{"compound": "Ga2Al4N3P3", "space_group": "Cm, No. 8", "method": "HSE06", "volume [Å³ per atom]": 15.0}